Calculated properties

formula, space group, system, functional, result
(1 1 0) Co2PdNi2 surface, #107, film 5.3 angstroms in thickness, EAM (force field), surface energy 1.8 J/m2
Ca2Mg4AsN3, Cm, -, optB88-vdW, theoretical gap between filled and empty levels 0.072 eV